Simulation summary

PBEsol on HSE06 geometries run on Si-I, substitutional boron impurity adjacent to a substitutional selenium impurity (B_Si–Se_Si), charge 0, spin 1/2, about Cs symmetry, nucleus: Si with 4 Si at 2.36 Å, 8.07 Å from the atom with the most spin, mean of 2 alike (remark: probably depends on the cell's size; the isotropic part lacks core polarization) finished: isotropic ²⁹Si hyperfine coupling a = -14.3 MHz, axial ²⁹Si hyperfine coupling b (A∥ = a + 2b) = -0.32 MHz
r2SCAN+rVV10//rev-vdW-DF2 run on the reaction CH3CH2OH* → CH2CH2OH* + H* on Ru(0001) precovered with 2.9 PF3 per nm², 1.02 nm² cell (remark: not checked against measurements) finished: reaction energy (each species adsorbed separately) = -0.26 eV
r2SCAN+rVV10 run on amorphous SiO2 surface with 4.1 OH groups per nm², band of the O-H stretch of hydrogen-bonded OH bonded to Si (one mode per cell) at the reacting site before the step O-H* + O-Ru(EtCp)* → (O)2Ru* + EtCpH (earlier: Ru(EtCp)(dmpd) binds at O-H and loses dmpd as Hdmpd; dmpd = 2,4-dimethylpentadienyl), 1.5 nm² supercell (remark: such values missed their lab check in r2SCAN+rVV10; one small patch, and a learned potential made the glass) finished: harmonic wavenumber = 2783 cm-1, harmonic wavenumber with D in place of H = 2039 cm-1
r2SCAN with semicore states run on amorphous In-Ga oxide (In:Ga = 3:1), O atom (bonded to 3 In and 1 Ga at 1.96 to 2.28 Å), defect-free, quenched sample 5 (remark: such values missed their lab check; a learned potential made the glass) finished: quadrupole coupling C_Q of ¹⁷O = -2.70 MHz
RPBE run on Co (#225), vacancy-trapped sulfur, ferromagnetic phase, vacancy content at equilibrium, exposed to 1 bar of H2S and 1 bar of H2, barring compound precipitation (remark: not checked against measurements; it has a very soft mode at the vacancy, so its vibrations are rough) finished: log10 of the solubility in S atoms per host atom (100 °C) = -16.4, log10 of the solubility in S atoms per host atom (400 °C) = -9.2, log10 of the solubility in S atoms per host atom (800 °C) = -5.7
r2SCAN-D4//ωB97X-D3(BJ) run on gas-phase dissociative electron attachment e⁻ + V(SiMe3)Cl3 → VCl3 + SiMe3⁻ (remark: not checked against measurements) finished: thermochemical threshold energy at 0 K = 1.06 eV
rev-vdW-DF2 on r2SCAN+rVV10 geometries run on SnO2 (amorphous), reaction Sn-O + H2O → Sn-OH + H-O of one molecule with one Sn-O bond, one bond chosen for a low-lying TS, d(Sn–O) = 2.05 Å, ∠Sn–O–Sn = 106° and 126° from this bond, 5 O on the attacked Sn, 3 Sn on the leaving O (remark: not checked against measurements; a learned potential made the glass; other bonds change too; the search is unsure in glasses with a metal) finished: energy of the molecule beside the bond before it reacts (relative to the free gas and the empty glass) = -0.34 eV
DD-r2SCAN run on hexagonal GaN, indium incorporated on the gallium sublattice adjacent to a fluorine interstitial (In_Ga–F_i), charge-state-specific ground-state geometry (remark: not checked against measurements) finished: lowest principal value of the elastic dipole (positive if it expands the crystal) (charge -1, Fermi level at the valence band top) = 18.1 eV, middle principal value of the elastic dipole (positive if it expands the crystal) (charge -1, Fermi level at the valence band top) = 19.4 eV, highest principal value of the elastic dipole (positive if it expands the crystal) (charge -1, Fermi level at the valence band top) = 20.5 eV
r2SCAN+rVV10//rev-vdW-DF2 run on the reaction Rh(CH2CHCHCH2)(Cp)* → Rh(CH2CHCHCH)(Cp)* + H* on Rh(111) precovered with 5.7 NH per nm², 1.57 nm² cell (remark: the same calculation in rev-vdW-DF2 missed its lab check on clean surfaces' barriers; an adsorbate's ring lies on the surface, and has nearly left its metal; an adsorbed state may be short-lived; the slab's lower magnetic state isn't used) finished: activation barrier from the adsorbed reactant = 0.84 eV
r2SCAN+rVV10 run on hydroxylated α-Al2O3(0001), with 15.3 bridging OH per nm², reaction O-H* + Ta(OEt)5 → O-Ta(OEt)4* + EtOH (first ligand exchange), 1.37 nm² cell finished: zero-point correction to the adsorption energy before reaction = -0.03 eV, zero-point correction to the reaction energy (from the separated reactants to the separated products) = -0.03 eV
one-shot HSE06 on r2SCAN+rVV10 orbitals and geometries run on unsupported (011) nanosheet comprising 3 cationic layers of orthorhombic Pbcn-HfO2, pristine surface, indexed using lattice parameters 4.9, 5.7 and 5.2 Å (remark: not checked against measurements; it may have no barrier to the lower form; only metastable; the k-mesh can miss a band edge) finished: ionisation energy (face with the higher vacuum level) = 7.74 eV, ionisation energy (face with the lower vacuum level) = 7.60 eV, electron affinity (face with the higher vacuum level) = 3.00 eV, electron affinity (face with the lower vacuum level) = 2.86 eV, computed band gap (counting any surface states) = 4.74 eV
PBEsol run on amorphous InGaZnO4 surface with 6.9 OH groups per nm², band of the bend of OH bonded to Hf and In (the lower in wavenumber of 2 such; one mode per cell) at the reacting site before the step O-H* + O-HfCl3* → (O)2HfCl2* + HCl (earlier: HfCl4 binds at O-H and loses Cl as HCl), 1.2 nm² supercell (remark: not checked against measurements; one small patch, and a learned potential made the glass; rough, from few k-points) finished: infrared intensity (per cell, summed over both in-plane directions) = 24 km/mol